Computed values

Within our DFT code (PBE-D4), ATO-framework SiO2 at T = 340 K and P = 8 bar (pure CF4 gas) is found to have a heat of adsorption of 34.7 kJ/mol, a barrier through the crystal of 0.960 RT and a log10 of the Henry constant in mmol/(g bar) of 0.667.

Within HSE06, elpasolite Cs2LiLaCl6 (Fm-3m) is found to have a calculated band gap of 6.3 eV.

PdAsP (P213) was studied in r2SCAN, where its volume equals 17 Å³/atom.

NC–Si–Si–H dimers was studied in PBE, where its strain and crowding energy equals 0.10 eV per dimer.

rhombohedral PrGaO3 (R-3c) was studied in PBEsol (remark: 4f levels left out), where its calculated band gap equals 3.8 eV.

GdIrSb (Pnma) was studied in r2SCAN, where its volume equals 22 Å³/atom.

Within our DFT code (PBEsol), Ru: the Ru(0001) surface with 1 N, 1 O, 1 Ru and 1 H added, structure 1d8caa is found to have an energy from the start of -1.42 eV.

Within r2SCAN+rVV10, Na2SnCl6 (R3) is found to have an energy of formation of -1.7 eV/atom.

orthorhombic GdAl (Cmcm) was studied in r2SCAN, where its volume equals 24 Å³/atom.

Cu: the Cu(100) surface with 1 O and 1 H added, structure 9e89f5 was studied in our DFT code (PBEsol), where its energy from the start equals -0.48 eV.

aluminum-doped 4H-SiC with a doping concentration of 10^19.95 cm⁻³, grown at 2200 °C, an anion share of 1 and a hydrogen pressure of 10^−1 bar was studied in VASP (PBEsol) (remark: hydrogen from H2 or its compound with the anion, whichever gives it the lower chemical potential), where its log10 of the holes per cm³ equals 19.32, its acceptor level equals 0.160 eV and its supersaturation equals -0.736 eV.

Within r2SCAN, orthorhombic Hf3P2 (Pnma) is found to have an energy of formation of -1.3 eV/atom.